Computed values

According to r2SCAN meta-GGA, HfCuGe (Pnma) has an imaginary part of the dielectric constant due to interband transitions at 3 eV of 14 and an imaginary part of the dielectric constant due to interband transitions at 5 eV of 12.

According to r2SCAN meta-GGA, Hf3ZrZn2 (P4/mmm) has an imaginary part of the dielectric constant due to interband transitions at 3 eV of 16 and an imaginary part of the dielectric constant due to interband transitions at 5 eV of 7.2.

At the r2SCAN meta-GGA level, IrZn4 (I4/m) shows an imaginary part of the dielectric constant due to interband transitions at 3 eV of 15 and an imaginary part of the dielectric constant due to interband transitions at 5 eV of 8.9.

According to r2SCAN meta-GGA, Ca3In2Ga3 (Cmcm) has an imaginary part of the dielectric constant due to interband transitions at 3 eV of 15 and an imaginary part of the dielectric constant due to interband transitions at 5 eV of 4.7.

At the r2SCAN meta-GGA level, YFeGe (I4/mmm) shows an imaginary part of the dielectric constant due to interband transitions at 0.5 eV of 32, an imaginary part of the dielectric constant due to interband transitions at 0.75 eV of 33, an imaginary part of the dielectric constant due to interband transitions at 1 eV of 29, an imaginary part of the dielectric constant due to interband transitions at 1.25 eV of 23, an imaginary part of the dielectric constant due to interband transitions at 1.5 eV of 19 and an imaginary part of the dielectric constant due to interband transitions at 2 eV of 13.

According to r2SCAN meta-GGA, Mg2Zn (P-62m) has an imaginary part of the dielectric constant due to interband transitions at 3 eV of 5.4 and an imaginary part of the dielectric constant due to interband transitions at 5 eV of 1.1.

According to r2SCAN meta-GGA, Heusler DyPd2In has an imaginary part of the dielectric constant due to interband transitions at 3 eV of 5.7 and an imaginary part of the dielectric constant due to interband transitions at 5 eV of 8.0.

At the r2SCAN meta-GGA level, HfNiAl2 (P4/mmm) shows an imaginary part of the dielectric constant due to interband transitions at 3 eV of 15 and an imaginary part of the dielectric constant due to interband transitions at 5 eV of 11.